RPBE run on interstitial O solute at the 48.9° asymmetric Σ51 GB, (1 -4 0)/(-10 -2 7), in bcc Mo, site ranked 89 of 121 from the most stable by a learned potential, 0.81 solute atoms per nm² (remark: not checked against measurements) finished: energy of segregation from the most favorable bulk Mo site (negative for exothermic segregation) = -0.91 eV